formula, symmetry, method, result
rhombohedral Pb2AcPaS6, R3, HSE06, calculated smallest direct gap 2.87 eV; calculated E_g (with SOC) 2.40 eV; calculated lowest direct energy gap with spin–orbit effects 2.64 eV
beta-CoB4O7, -, HSE06, calculated smallest direct gap 5.14 eV